Simulation summary

formula & symmetry & system & method & remark & result \\
\hline
beta-Ga2O3 & C2/m & vacancy on the O sublattice complexed with a Ti substitutional on Ga, CN(Ga site) = 6 O at 2.00 Å on average, CN(O site) = 4 Ga at 2.01 Å on average, total moment 0 μ_B in the +3 charge state and 1 μ_B in the +2 charge state & HISS + one-dimensional multiphonon theory with HSE06 coupling & one charge is never the lowest (negative U); the pair isn't bound at some charges; from an extrapolated curve; other routes probably dominate; such values missed their lab check badly, and real capture can be far faster & σn (direct multiphonon, 300 K, q = +3) 3.7e-19 cm² \\
bare rutile SnO2(110) & - & ordered monolayer of the alcohol C8H18O (R-OH → RO* + H*, R = octyl, H* on a surface anion), 2.33 molecules per nm², 1 per cell & rev-vdW-DF2 & this kind of calculation missed its lab check; sensitive to the slab's thickness; such tilts were far too large & chain tilt angle from the surface normal 66 ° \\